Simulation summary

Calculations on Pt_{Ag} in KMo2AgC2 [P-6m2] (sublattice concentration 1/4) with DFT (PBE) yield an average DOS within approximately ±0.4 eV of the Fermi level of 0.664 states/eV per atom.
With DFT (PBEsol), we obtain for PtPdGeSi [P21/m] an E_f of -0.6 eV/atom.
With PET-OMat-S (machine-learned potential), we obtain for YSc2N3 [P-3m1] a VRH shear modulus G of 133.4 GPa, a Young's modulus E in the Hill approximation of 319.7 GPa, a C11 of 353.9 GPa, a C12 of 92.87 GPa, a C13 of 80.81 GPa and a C33 of 371.7 GPa.
With HSE06@PBE, we obtain for Li2AgSb [Cmcm] a computed bandgap of 0.6 eV.
Calculations on SnGeS4 [P2/m] with DFT (r2SCAN) yield an electron effective mass of 0.51 m0.
Calculations on As_{S} (3-fold site) in a sheet of ordered Bi2S1.5Te1.5 (sublattice concentration 1/6) with HSEsol (remark: doubtful: the moment doesn't fit the electron count, so bands are partly filled on this k-mesh) yield a computed max. energy gap near EF of 0.954 eV, a computed energy gap between occupied and unoccupied states of 0.000 eV, a net magnetic moment of the simulation cell (spin only) of 0.513 μ_B and a largest atomic spin magnetic moment of 0.090 μ_B.
Calculations on In3Al2PAs4 [Cm] with DFT (r2SCAN) yield a lattice constant a of 7.208 angstrom, a lattice constant b of 4.162 angstrom and a c-axis length of 17.24 angstrom.
Calculations on a neutral Sn vacancy (site 1 of 2) in PbSn3O8 [Cmmm] (24-atom cell, from the pure elements) with PBE+D3 (remark: doubtful: it includes the strain energy of another functional's geometry) yield an E_f of 11.9 eV.
Calculations on ordered Mg0.25Cd0.75Te(11-20) [R3m] (t_film = 9.2 Å) with DFT (PBEsol) yield a specific surface energy of 0.3 J m⁻².
Calculations on N_{C} (next to 1 Si) in ZrSiC2 [R3m] ((0001) biaxial strain ε∥ = +3.6% (ordered-cell indexing), 1 of 14 sublattice sites) with DFT (LDA) (remark: doubtful: it includes the strain energy of another functional's geometry) yield a substitution energy E_sub of -3.2 eV.
With DFT (PBEsol), we obtain for α-quartz silica(0001) (t_film = 7.4 Å) (remark: doubtful: it includes the strain energy of another functional's geometry) a specific surface energy of 2.3 J m⁻². Measurements on SiO2 (quartz, P3121) find a mean surface energy of 0.78 J/m² (powder).
Calculations on Al2NP(11-20) [P3m1] (t_film = 3.4 Å) with hybrid DFT (HSE06) yield a computed bandgap of 3.6 eV.
With PBE+D3(BJ), we obtain for Li9Ge4 [P63/mmc] a computed bandgap of 0.0 eV.
Calculations on InGa2Al2As5(100) [I-4m2] (t_film = 4.1 Å) with DFT (PBEsol) yield a specific surface energy of 0.6 J m⁻².
With B3LYP, we obtain for the (110) surface of CaCrO4 [I41/amd] (7.8 Å film) (remark: doubtful) an ionization potential of 8.7 eV.
Calculations on a neutral Pd vacancy (11-fold site) in Pd2As [P31m] (27-atom cell) with DFT (r2SCAN) yield an average outward breathing displacement of the defect's nearest neighbours of 0.007 angstrom and a largest displacement of a host atom of 0.092 angstrom.
Calculations on Zn_{Co} (next to 6 Co, 1 Ge and 6 Si) in ordered CoGe0.25Si0.75 [R3] (sublattice concentration 1/16) with DFT (PBE) yield a substitution energy E_sub of 2.2 eV.
Calculations on the (100) surface of CaMgH4 [P21/m] (11.5 Å film) with DFT (PBE) yield an ionization potential of 5.8 eV.
Calculations on B3P2As [Imm2] with WC yield a computed max. energy gap near EF of 1.058 eV and a computed energy gap between occupied and unoccupied states of 1.058 eV.
With SevenNet-l3i5 (machine-learned potential), we obtain for ordered Hf0.5Ti0.5Si2(110) [F222] (t_film = 8.5 Å) a specific surface energy of 2.0 J m⁻².
With DFT (r2SCAN), we obtain for the (0001) surface of akimotoite (MgSiO3) [R-3] (13.7 Å film) a mean nearest-neighbor separation of 1.806 angstrom, a film thickness measured between the outermost atomic centers of 11.94 angstrom and a closest atom–atom distance of 1.742 angstrom.
With MACE-MPA-0+D3(BJ) (machine-learned potential), we obtain for MgZrTiO5 [Amm2] an E_f of -3.3 eV/atom.
With DFT (r2SCAN), we obtain for a neutral W vacancy (next to 6 S) in WSTe [P-6m2] (36-atom cell, from the pure elements) (remark: doubtful: it includes the strain energy of another functional's geometry) an E_f of 5.0 eV.
Calculations on Sc_{Ti} in TiSiC2 [R3m] ((0001) biaxial strain ε∥ = -1% (ordered-cell indexing), 1 of 16 sublattice sites) with r2SCAN+rVV10 yield a computed max. energy gap near EF of 1.453 eV and a computed energy gap between occupied and unoccupied states of 0.000 eV.
With DFT (PBEsol), we obtain for Sb_{Si} in silicon (sublattice concentration 1/54) a substitution energy E_sub of 0.9 eV.
With DFT (PBEsol), we obtain for the (11-20) surface of MgBC [P-6m2] (8.5 Å film) an electron work function of 3.4 eV.
Calculations on LaFe4Sb12 [Im-3] with PW91 yield a largest atomic spin magnetic moment of 0.231 μ_B.
With DFT (LDA), we obtain for a nanosheet of TaNbSe2Te2 [Cm] (1L nanosheet) (remark: doubtful: it includes the strain energy of another functional's geometry) an E_f of -0.6 eV/atom.
Calculations on Sc2VN3(10-10) [P-3m1] (t_film = 8.0 Å) with PET-MAD-S 1.6 (machine-learned potential) yield a specific surface energy of 2.7 J m⁻².
With HSE06@PBE, we obtain for zinc oxide(10-10) (t_film = 5.6 Å) a computed lowest direct band-gap energy E_dir of 3.020 eV. When bulk ZnO (P63mc) is measured, the band gap is 3.2 eV (bulk).
With DFT (LDA), we obtain for Ta_{Mo} (next to 2 S, 1 Se and 3 Te) in a sheet of Mo4SeS3Te4 (sublattice concentration 1/16) (remark: doubtful) an electron affinity χ of 5.8 eV.
Calculations on Ta2NbMoCo12 [Imm2] with MACE-MPA-0 (machine-learned potential) yield a VRH shear modulus G of 100.2 GPa, a Young's modulus E in the Hill approximation of 262.9 GPa, a frequency of the highest optical mode at Γ in the computed cell of 268.2 1/cm, a formation energy referenced to the P-6m2 phases of TaNbCo6 and TaMoCo6 of -2.442 meV/atom, a Poisson's ratio from the Hill-averaged bulk and shear moduli of 0.312 and a longitudinal wave speed cL in a polycrystal of 5.817 km s⁻¹.